With DD-PBE0 on HSE06 geometries, we obtain for phosphorus-site tellurium paired with the gallium vacancy (Te_{P}–V_{Ga}) in GaP (gallium phosphide) (charge -1, spin 1/2, about Cs symmetry, nucleus: Ga with 4 P at 2.35 to 2.38 Å, 2.35 Å from the atom with the most spin, mean of 2 alike) a site spin magnetisation (Voronoi-cell integration) of 0.010 electrons.
Calculations on polar orthorhombic (Pca21) Hf0.5Zr0.5O2 with Ca on 6.25% of the cation sites and compensating vacancies on 3.12% of the O sites (epitaxially strained to the (111) plane of the polar phase at -2% biaxial strain, in its own lowest-energy orientation, single Hf15Zr15Ca2O62 SQS) with HSE06 on r2SCAN+rVV10 geometries (remark: not checked against measurements) yield a highest occupied electronic level measured from that of the polar Pca2_1 film, with energies lined up at the anions of 0.00 eV and a CBO with respect to the polar Pca21 film, aligned at the anions of 0.00 eV.